crystal & case & functional & remark & passivation energy referenced to crystalline orthorhombic S8, negative when exothermic, with EF at mid-gap of amorphous InGaZnO4 [eV] & reaction energy of defect + H2S → passivated defect + H2 (negative if exothermic), Fermi level at mid-gap of amorphous InGaZnO4 [eV] \\
\hline
an O vacancy with added S near the interface of amorphous SiO2 on amorphous InGaZnO4 & 6.4 Å into the amorphous InGaZnO4 from interface 1 & HISS & one site in one model; a nearby site is lower; a lower state of another sort isn't counted; a lower structure may be missing; the passivant doesn't stay bonded at the defect; includes a wider rearrangement of the stack; an unsure charge correction; not checked against measurements & -3.19 & -2.69 \\